Simulation summary

We ran r2SCAN meta-GGA on α-lithia (temperature: 300) and found that its phonon thermal conductivity along the c axis at 300 K from r2SCAN Boltzmann transport calculations is 22.34 W/m·K.